Formula	Symmetry	Case	Theory	Remark	Result	experimental value
CuIr2Al4	P4/mmm	-	r²SCAN	-	formation energy -0.7 eV per atom	-
monoclinic Nb2O5	C2/m	-	r²SCAN	doubtful: a label or description may not fit the structure that was computed	CBM effective mass 0.76 m_0	Nb2O5 (phase not stated): electron mass = 3 m_e (density-of-states)
Mn2Ga2Si	-	(0001) film, ~10 Å thick, indexed on the ordered crystal's axes, outermost Ga replaced by Al	HSEsol	-	magnetization M 1.0 μ_B/atom	-
PbTe2	Pa-3	(001) surface, 15.3 Å film	WC	-	theoretical bandgap 0.5 eV	-
tetragonal BSi2P	I-42d	-	r²SCAN+D4	-	formation energy -0.2 eV per atom	-
Mg2ScCu	P4mm	-	GGA-PBEsol	-	bulk modulus K 54 GPa	-
monoclinic SrLa2Ag2Al7	C2/m	neutral antisite La on the Ag sublattice (La_Ag), 36-atom supercell, elemental reference states	r²SCAN	-	E_f 1.7 eV	-
antiferroelectric KCN	-	-	GGA-PBEsol	-	volume per atom 22 Å^3/atom	-
ZnO	Pbca	(100) surface, 8.2 Å film	r²SCAN	-	E_vac − E_VBM 5.7 eV	ZnO (P63mc): ionisation energy = 7.3 eV (n-type, depends on adsorbed gases)
SrAg2SnS3Se	P1	In substituting for Sn, 1 in 4	HSE	-	ΔE_sub 0.0 eV	-
K3Ta2PbO9	P-3m1	neutral O vacancy (next to 1 Pb and 1 Ta), 30-atom cell	r²SCAN	-	DOS within ~0.4 eV of E_F 0.001 states/eV per atom	-
tetragonal Sr2CoPtO6(100) surface	I4/m	10.5 Å thick layer	GGA-PBEsol	-	magnetization M 0.3 μ_B/atom	-
orthorhombic Pd3Cu5	Cmmm	neutral missing Cu atom (v_Cu) (site 3 of 3), 32-atom supercell	WC	-	DOS within ~0.4 eV of E_F 0.551 states/eV per atom	-
triclinic ordered CdS0.5Se0.5	P-1	neutral missing Cd atom (v_Cd) (next to 2 S and 4 Se), 36-atom supercell, elemental reference states	WC	doubtful: it includes the strain energy of another functional's geometry	E_f 2.1 eV	-
CaSnO3	R-3	Hf substituting for Sn, 1 in 8	r²SCAN	-	a-axis lattice constant 5.509 Å; lattice constant c 15.29 Å; average nearest-neighbor distance at the 6-coordinate dopant site 2.102 Å; ΔV/V (per-atom volumes) 0.150 %	-
monoclinic ordered Sr0.5Ca0.5N2	C2	-	r²SCAN	-	a-axis lattice constant 6.456 Å; length of lattice vector b 4.045 Å; lattice constant c 6.649 Å; angle β between the conventional lattice vectors a and c 104.0 degrees	-